Al3 Hf2 Rh1 (space group R$\bar{3}$m, no. 166) by DFT-HSE06 → formation enthalpy -0.78 eV atom⁻¹